Computed values

triclinic Li$_{5}$CuO$_{4}$(100) slab (space group P-1, triclinic), slab thickness = 9.9 Å by PBEsol => electron affinity χ 3.2 eV
Hf$_{2}$TaSe$_{6}$, isolated sheet by r2SCAN+SOC => vacuum work function 4.9 eV
rhombohedral MgVN$_{2}$(10-10) slab (space group R-3m, rhombohedral), slab thickness = 5.0 Å by r2SCAN+D3(BJ)-ATM => electronic DOS in a window of about ±0.2 eV centered on the Fermi energy 0.171 states/eV per atom, near-E$_{F}$ spin polarization 33.46 %, maximum site-projected spin moment 1.012 μ_B
orthorhombic chromium monoboride by PBEsol => electronic DOS in a window of about ±0.4 eV centered on the Fermi energy 0.686 states/eV per atom